DFT results

When Ca3PtAu2 (space group Cmmm) is calculated with r2SCAN meta-GGA, the closest Ca–Pt contact distance is 3.03 Å and the closest Ca–Au contact distance is 3.06 Å.

We ran r2SCAN meta-GGA on La3Mg4Pt4 (space group Immm) and found that its closest Mg–Pt contact distance is 2.69 Å and its closest La–Pt contact distance is 3.04 Å.

When monoclinic Zr₂AsSe₆ (space group C2/m) is calculated with r2SCAN+rVV10, the closest As–Se contact distance is 2.65 Å and the closest Zr–Se contact distance is 2.66 Å.

We ran r2SCAN meta-GGA on tetragonal Au₅Sc₄Sr (space group P4/mmm) and found that its closest Sc–Au contact distance is 2.84 Å and its closest Sr–Au contact distance is 3.33 Å.

When Fr2CuNbS4 (space group Fddd) is calculated with r2SCAN+rVV10, the closest Nb–S contact distance is 2.29 Å, the closest Cu–S contact distance is 2.32 Å and the closest Fr–S contact distance is 3.63 Å.

We ran r2SCAN meta-GGA on orthorhombic Au₃PtSc₄ (space group Pmmm) and found that its closest Sc–Pt contact distance is 2.84 Å and its closest Sc–Au contact distance is 2.89 Å.

We ran r2SCAN meta-GGA on cubic ZnCo₄Ta (space group F4̄3m) and found that its shortest Co–Co distance is 2.34 Å, its closest Co–Zn contact distance is 2.76 Å and its closest Ta–Co contact distance is 2.76 Å.

We ran r2SCAN meta-GGA on CaPdBi (space group Pnma) and found that its closest Pd–Bi contact distance is 2.77 Å and its closest Ca–Pd contact distance is 3.24 Å.

We ran r2SCAN+rVV10 on tetragonal SnBa₄Te₅ (space group I4/mmm) and found that its closest Sn–Te contact distance is 3.29 Å and its closest Ba–Te contact distance is 3.37 Å.

We ran r2SCAN meta-GGA on orthorhombic Ga₄ZnSc (space group Immm) and found that its shortest Ga–Ga distance is 2.55 Å, its closest Zn–Ga contact distance is 2.85 Å and its closest Sc–Zn contact distance is 2.90 Å.

When triclinic C₂₈H₃₄N₄ (space group P1̄) is calculated with r2SCAN+rVV10, the closest C–H contact distance is 1.08 Å, the closest C–N contact distance is 1.32 Å and the shortest C–C distance is 1.37 Å.

We ran r2SCAN meta-GGA on cubic PuURb₂O₆ (space group Fm3̄m) and found that its closest U–O contact distance is 2.09 Å, its closest Pu–O contact distance is 2.24 Å and its closest Rb–O contact distance is 3.07 Å.

When monoclinic AuRb₆H₃Cl₂ (space group C2/m) is calculated with r2SCAN+rVV10, the closest Rb–H contact distance is 2.99 Å, the closest Rb–Cl contact distance is 3.25 Å and the closest Rb–Au contact distance is 3.33 Å.

When rhombohedral Ta₄C₃ (space group R3m) is calculated with r2SCAN meta-GGA, the closest Ta–C contact distance is 2.14 Å.

We ran r2SCAN meta-GGA on orthorhombic GaNi₂Y (space group Pmma) and found that its closest Ni–Ga contact distance is 2.38 Å, its shortest Ni–Ni distance is 2.48 Å and its closest Y–Ni contact distance is 2.73 Å.

When Sr6IrSb2 (space group P-62m) is calculated with r2SCAN+rVV10, the closest Sr–Ir contact distance is 3.16 Å and the closest Sr–Sb contact distance is 3.35 Å.